{"compound": "short-circuited TiN(111)/Pca2_1-Hf0.5Zr0.5O2(001)/TiN(111) heterostructure with each electrode terminated by its N plane", "system": "8 cation planes thick, ordered alloy, rock-salt TiN strained to fit the film, abrupt single-domain model, polarization counted from cubic fluorite, with 1/2 H added for each outermost cation at its top interface, at the top electrode", "method": "LDA on r2SCAN+rVV10 geometries", "remark": "the same calculation in r2SCAN+rVV10 missed its lab check; an electrode reconstructed; includes any change in the interface's bonding", "n-type Schottky barrier for P away from the electrode relative to P toward it [eV]": -1.81}
{"compound": "short-circuited W(110)/Hf0.5Zr0.5O2(001)/W(110) capacitor with a polar Pca2_1 film", "system": "8 cation planes thick, ordered alloy, bcc W strained to fit the film, abrupt single-domain model, polarization counted from cubic fluorite, with 1 O removed for each outermost cation at its top interface, at the top electrode", "method": "PBEsol on r2SCAN+rVV10 geometries", "remark": "the same calculation in r2SCAN+rVV10 missed its lab check; includes any change in the interface's bonding", "n-type Schottky barrier for P away from the electrode relative to P toward it [eV]": 0.79}